compound & space group & system & functional & result \\
\hline
orthorhombic BaGeSi3O9 & Ama2, no. 40 & - & r2SCAN meta-GGA & formation enthalpy -2.8 eV per atom \\
HfPdCu & P4/nmm & - & r2SCAN meta-GGA & bulk modulus B0 158 GPa \\
MgTi2Rh3 & P4/mmm & - & r2SCAN meta-GGA & density 8.01 g cm⁻³; crystal binding energy relative to isolated atoms 5.39 eV per atom; N(EF) 0.593 per eV per atom \\
rhombohedral Ba2YBiO6 & R-3, no. 148 & (11-20)-oriented surface, on: anion & r2SCAN meta-GGA & ΔE_H* (anion site) -1.97 eV \\
tetragonal Sc2TiCo5B2 & P4/mbm, no. 127 & - & DFT (PBEsol) & bulk modulus B0 205 GPa \\
rhombohedral PbZn15Ge16O48 & R3, no. 146 & - & r2SCAN, without spin-orbit coupling, over all directions & conduction-band effective mass 0.36 m_0 \\
orthorhombic KPtGe2 & Cmcm, no. 63 & (110)-oriented surface & r2SCAN meta-GGA & surface energy per unit area 0.4 J/m^2 \\
monoclinic Ca2ZnAsN & P2_1/m, no. 11 & - & r2SCAN meta-GGA & formation enthalpy -1.1 eV per atom \\
cubic CuMg3Hg12S16 & I-43m, no. 217 & - & r2SCAN+rVV10 & bulk modulus B0 63 GPa \\
orthorhombic Sb(BF4)F4 & Cmcm, no. 63 & - & r2SCAN+rVV10 & shear modulus of elasticity 9 GPa; tensile modulus 22 GPa \\
ZnIn2TeS3 & Pm & orbitals: In S Te Zn & the single-layer tool (HSE06, on r2SCAN+rVV10's structure) & isolated monolayer bandgap (HSE06) 0.52 eV \\
rhombohedral Sb3AsTe3 & R-3m, no. 166 & (0001)-oriented surface & r2SCAN+rVV10 & surface energy per unit area 0.2 J/m^2 \\